Computed values

HISS run on wurtzite AlN (P63mc), vanadium (V, which isn't a vacancy) on Al's site, net spin 2 μB at charge 0 and 3 μB at charge -1 (remark: from an extrapolated curve; such barriers missed their lab check, and real ones can be far lower) finished: classical e⁻ capture barrier (CCD curve crossing, q_initial = 0) = 0.16 eV
PBE0-D3(BJ)/SMD//B3LYP-D4 run on Si–N bond cleavage in the silicon nitride cluster model Si(NHSiH3)(NH2)2-NHSiH3 by F⁻ with NH4⁺ in aqueous solution, 3 further explicit waters, etchant at 1 mol/L, its parts already together, associative path (remark: this method missed its lab check; probably overstates the barrier, as another protonated group would leave first; ωB97M-V's Si-N barriers are far below those from measured etch rates) finished: ΔG‡ at 25 °C (maximum rise in G from the reactants or any prior on- or off-path minimum) = 49.1 kJ/mol, decadic logarithm of the Eyring–Polanyi rate per bond in s⁻¹ at 25 °C with the pre-formed etchant complex at 1 mol dm⁻³ = 4.2